First-principles data

Calculations on Pb4HfZrSn2O12 (space group Amm2) with MACE-MPA-0 (machine-learned potential) (remark: doubtful: the cell and its end members may not have kept one structure) yield an energy of mixing from Pb2ZrSnO6 and Pb2HfSnO6 in the Pmm2 structure of 0.594 meV/atom.
Calculations on NbO2 (niobium dioxide) (space group Fddd) with GGA-PBE yield a density of states within about 0.4 eV of the Fermi level of 0.249 states/eV per atom.
Calculations on Bi2SSeTe (space group R3m) with RPBE+D3 yield a volume of 30.5 Å³/atom.
Calculations on a neutral H interstitial in LaCuOS (space group P4/nmm) (under +1% of biaxial strain in the (001) plane, 32-atom cell, from the pure elements) with r2SCAN meta-GGA (remark: doubtful: it includes the strain energy of another functional's geometry) yield a formation energy of 2.66 eV.
Calculations on a two-dimensional (2D) nanosheet of beta-indium monoselenide (2 ML) with DFT-LDA yield an ionization energy of 5.89 eV.
With GGA-PBEsol, we obtain for a neutral Al vacancy (next to 10 Al and 2 Ni) in Al5Ni2 (space group C2/m) (28-atom cell, Ni-rich growth conditions) a formation energy of 0.53 eV.
Calculations on a neutral C vacancy in CNTiV (space group R3m) (28-atom cell, chemical potentials of the pure elements) with PET-OMat-S (machine-learned potential) yield a formation energy of 0.19 eV.
Calculations on GeSiTiW (space group Pmm2) with r2SCAN meta-GGA yield a lattice constant a of 3.098 Å, a lattice constant b of 8.062 Å and a lattice constant c of 4.839 Å.